Mo5 Ti3 (0 1 0) (C2/m) (4.5 Å film) was studied in HSE06, where its electronic DOS in a window of about ±0.2 eV centered on the Fermi energy equals 1.134 states/eV per atom.
The (001) surface of MoCo2 (Cmcm) (10.2 Å film) was studied in WC, where its electronic DOS in a window of about ±0.2 eV centered on the Fermi energy equals 1.209 states/eV per atom, its spin polarization near the Fermi level equals -20.95 % and its maximum local spin moment equals 0.956 μB.
A (110)-cut slab of Ag1 Au1 Sc1 (about 7 Å thick, with Cd for the outermost Ag) was studied in optB88-vdW, where its electronic DOS in a window of about ±0.2 eV centered on the Fermi energy equals 0.581 states/eV per atom.
Within PBEsol, the (10-10) surface of Ti6PtTe2 (P-62m) (12.5 Å film) is found to have an electronic DOS in a window of about ±0.2 eV centered on the Fermi energy of 1.295 states/eV per atom.